DFT results

crystal & symmetry & case & theory & result \\
\hline
SrSc$_2$F$_8$ & C2/m, No. 12 & F interstitial & r²SCAN with HSE06 band edges & number of unpaired spins in charge state +1 0.00; number of unpaired spins in charge state 0 1; number of unpaired spins in charge state -1 0.00 \\
As$_2$Se$_3$ & P$\bar{1}$, No. 2 & As interstitial & r²SCAN+rVV10 with HSE06 band edges & number of unpaired spins in charge state +1 0.00; number of unpaired spins in charge state 0 1; number of unpaired spins in charge state -1 0.00 \\
BaNb2O6 & Pbam & Ba vacancy & r²SCAN with HSE06 band edges & number of unpaired spins in charge state +2 0.00; number of unpaired spins in charge state +1 1; number of unpaired spins in charge state 0 0.00; number of unpaired spins in charge state -2 0.00 \\
MgS & F-43m & Mg vacancy & r²SCAN with HSE06 band edges & number of unpaired spins in charge state -1 1; number of unpaired spins in charge state -2 0.00 \\